Computed values

With r2SCAN+rVV10, we obtain for K3Cu3P2 in R-3m an orientation-averaged dn/dp of 44.56 10⁻³ per GPa, a maximum stress-optic constant C of 103.8 per TPa, a largest longitudinal-mode acousto-optic figure of merit of 188.88 10⁻¹⁵ s³/kg and a max. Brillouin FOM (n⁷p²/ρv) of 1784.7 10⁻⁹ m² s/kg.
Calculations on NaAlTe2 in Pna21 with r²SCAN yield an orientation-averaged dn/dp of 35.87 10⁻³ per GPa, a maximum stress-optic constant C of 82.36 per TPa, a largest longitudinal-mode acousto-optic figure of merit of 23.22 10⁻¹⁵ s³/kg and a max. Brillouin FOM (n⁷p²/ρv) of 399.4 10⁻⁹ m² s/kg.
With r2SCAN+rVV10, we obtain for LiGaSnS$_{4}$ in I$\bar{4}$ an orientation-averaged dn/dp of 29.99 10⁻³ per GPa, a maximum stress-optic constant C of 34.94 per TPa, a largest longitudinal-mode acousto-optic figure of merit of 31.57 10⁻¹⁵ s³/kg and a max. Brillouin FOM (n⁷p²/ρv) of 917 10⁻⁹ m² s/kg.
Calculations on Ag$_{5}$PS$_{4}$Cl$_{2}$ in Amm2 with r2SCAN+rVV10 yield an orientation-averaged dn/dp of 18.24 10⁻³ per GPa, a largest longitudinal-mode acousto-optic figure of merit of 34.6 10⁻¹⁵ s³/kg and a max. Brillouin FOM (n⁷p²/ρv) of 931.2 10⁻⁹ m² s/kg.
With r2SCAN+rVV10, we obtain for HgAl2Te4 in I-4 an orientation-averaged dn/dp of 23.30 10⁻³ per GPa, a maximum stress-optic constant C of 42 per TPa, a largest longitudinal-mode acousto-optic figure of merit of 32.7 10⁻¹⁵ s³/kg and a max. Brillouin FOM (n⁷p²/ρv) of 824.7 10⁻⁹ m² s/kg.
Calculations on KZnP in P6$_{3}$/mmc with r2SCAN+rVV10 yield an orientation-averaged dn/dp of -2.79 10⁻³ per GPa, a maximum stress-optic constant C of 18.04 per TPa, a largest longitudinal-mode acousto-optic figure of merit of 17.66 10⁻¹⁵ s³/kg and a max. Brillouin FOM (n⁷p²/ρv) of 166 10⁻⁹ m² s/kg.
With r²SCAN, we obtain for Tl$_{3}$(BH$_{4}$)Br$_{2}$ in P3m1 an orientation-averaged dn/dp of 54.06 10⁻³ per GPa, a maximum stress-optic constant C of 131.17 per TPa, a largest longitudinal-mode acousto-optic figure of merit of 201.26 10⁻¹⁵ s³/kg and a max. Brillouin FOM (n⁷p²/ρv) of 1844.9 10⁻⁹ m² s/kg.
With r2SCAN+rVV10, we obtain for NaAlSe$_{2}$ in I4/mcm an orientation-averaged dn/dp of 23.16 10⁻³ per GPa, a maximum stress-optic constant C of 27.84 per TPa, a largest longitudinal-mode acousto-optic figure of merit of 27.8 10⁻¹⁵ s³/kg and a max. Brillouin FOM (n⁷p²/ρv) of 729 10⁻⁹ m² s/kg.
Calculations on RuPb$_{2}$H$_{6}$ in Fm$\bar{3}$m with r2SCAN+rVV10 yield an orientation-averaged dn/dp of 23.57 10⁻³ per GPa, a maximum stress-optic constant C of 66.7 per TPa, a largest longitudinal-mode acousto-optic figure of merit of 97.53 10⁻¹⁵ s³/kg and a max. Brillouin FOM (n⁷p²/ρv) of 1552.6 10⁻⁹ m² s/kg.
With r2SCAN+rVV10, we obtain for KIBr$_{2}$Cl$_{2}$ in Ima2 an orientation-averaged dn/dp of 69.18 10⁻³ per GPa, a maximum stress-optic constant C of 97.75 per TPa, a largest longitudinal-mode acousto-optic figure of merit of 508.21 10⁻¹⁵ s³/kg and a max. Brillouin FOM (n⁷p²/ρv) of 2017 10⁻⁹ m² s/kg.
Calculations on cubic Ca$_{3}$PCl$_{3}$ with r2SCAN+rVV10 yield an orientation-averaged dn/dp of 13.38 10⁻³ per GPa, a maximum stress-optic constant C of 13.8 per TPa and a largest longitudinal-mode acousto-optic figure of merit of 7.46 10⁻¹⁵ s³/kg.
With r²SCAN, we obtain for ordered Ba$_{0.5}$Sr$_{0.5}$HI in P4mm an orientation-averaged dn/dp of 48.95 10⁻³ per GPa, a maximum stress-optic constant C of 27.07 per TPa and a largest longitudinal-mode acousto-optic figure of merit of 129.4 10⁻¹⁵ s³/kg.